Calculated properties

According to r²SCAN, SrYb₄Si₅O₁₇ (space group P2₁/m, No. 11) has a m*h,∥c of 6.9 m_e.
According to r2SCAN+U, manganese tetrafluoride (space group I4₁md, No. 109) has a basal-plane hole effective mass of 7.5 m_e and a m*h,∥c of 6.9 m_e.
According to r²SCAN, LuBiO₃ (space group R3c, No. 161) has a basal-plane hole effective mass of 3.2 m_e and a m*h,∥c of 3.6 m_e.
According to r2SCAN+rVV10, GdH₂Br (space group R-3m, No. 166) has a basal-plane hole effective mass of 0.27 m_e.
According to r²SCAN, NpTaO₆ (space group C2/m, No. 12) has a m* of holes at 17° from the c-axis of 2.1 m_e, a hole effective mass along [010] of 2.2 m_e and a hole effective mass mh* at 17° from the (100) normal of 7.5 m_e.
According to r²SCAN, K₂CaH₄ (space group I4/mmm, No. 139) has a basal-plane hole effective mass of 5.0 m_e and a m*h,∥c of 2.5 m_e.
According to r2SCAN+U+rVV10, Tl2MnBr2Cl2 (space group C2/m) has a hole effective mass along [010] of 0.82 m_e, a m*h (18° off [101]) of 0.85 m_e and a m* of holes at 21° from the c-axis of 1.5 m_e.
At the r2SCAN+rVV10 level, TlMgInBr₆ (space group P312, No. 149) shows a basal-plane hole effective mass of 1.3 m_e and a m*h,∥c of 0.52 m_e.
According to r²SCAN, Sr₂BeGe₂O₇ (space group P-42₁m, No. 113) has a basal-plane hole effective mass of 4.2 m_e and a m*h,∥c of 16 m_e.
According to r2SCAN+rVV10, (NH4)2Zn5(HPO3)6·4H2O (space group P-1) has a hole effective mass at 17° from the normal to the ac plane of 9.6 m_e and a m* of holes at 9° from the c-axis of 16 m_e.
At the r2SCAN+rVV10 level, C₇H₄BrF₂NO (space group P2₁2₁2₁, No. 19) shows a m*h,∥c of 4.5 m_e, an effective mass of holes in the a direction of 28 m_e and a hole effective mass along [010] of 49 m_e.
At the r2SCAN+U level, vanadium(IV) sulfate (space group P1, No. 1) shows a [1−10] hole mass of 6.8 m_e and a m*h (22° off [11−1]) of 29 m_e.
At the r²SCAN level, K₂LiCuH₄ (space group Fddd, No. 70) shows an effective mass of holes in the a direction of 1.6 m_e, a m*h,∥c of 3.2 m_e and a hole effective mass along [010] of 10 m_e.
At the r2SCAN+rVV10 level, C₁₇H₁₄N₂O₃ (space group P-1, No. 2) shows a mh* (2° from b) of 2.9 m_e and a hole eff. mass (18° from ab-plane normal) of 28 m_e.
According to r²SCAN, Cs₃KAu₂O (space group Immm, No. 71) has a hole effective mass along [010] of 0.38 m_e and an effective mass of holes in the a direction of 21 m_e.
At the r2SCAN+rVV10 level, C₁₂H₁₄N₂O₃S (space group P-1, No. 2) shows a m*h (12° off [01−1]) of 15 m_e.
According to r2SCAN+rVV10, C10H11NO2S (space group P-1) has a m*h (4° off [011]) of 12 m_e, a hole mass 20° off the a-axis of 20 m_e and a m*h (19° off [1−11]) of 36 m_e.
According to r²SCAN, CaAl2TiO6 (space group C2/c) has a m* of holes at 8° from the c-axis of 6.0 m_e, a hole effective mass mh* at 8° from the (100) normal of 11 m_e and a hole effective mass along [010] of 27 m_e.
At the r2SCAN+rVV10 level, Cs₆SrBr₈ (space group R-3, No. 148) shows a basal-plane hole effective mass of 6.1 m_e and a m*h,∥c of 36 m_e.
According to r2SCAN+rVV10, Tl₂CaUSe₄ (space group P2/m, No. 10) has a hole effective mass along [010] of 0.71 m_e, a hole effective mass mh* at 3° from the (100) normal of 5.5 m_e and a m* of holes at 3° from the c-axis of 25 m_e.
According to r2SCAN+U, Ca₂MnWO₆ (space group P2₁/c, No. 14) has a m*h,∥c of 2.6 m_e and a hole effective mass along [010] of 5.4 m_e.
According to r²SCAN, NaLi2AcAs2 (space group P-3m1) has a basal-plane hole effective mass of 1.3 m_e and a m*h,∥c of 0.24 m_e.
At the r2SCAN+rVV10 level, NaGaHfBr₆ (space group P-31c, No. 163) shows a basal-plane hole effective mass of 0.61 m_e and a m*h,∥c of 0.64 m_e.
At the r2SCAN+rVV10 level, BaYCuTe₂Se (space group Cmcm, No. 63) shows an effective mass of holes in the a direction of 0.30 m_e, a hole effective mass along [010] of 0.70 m_e and a m*h,∥c of 1.3 m_e.